Simulation summary

In2Ga4PSb3As2 (No. 6) was studied in RPBE (remark: doubtful: it includes the strain energy of another functional's geometry), where its energy relative to the composition-weighted average of In2Ga4PAs5 and In2Ga4PSb5 in their Pm forms equals 24.97 meV/atom.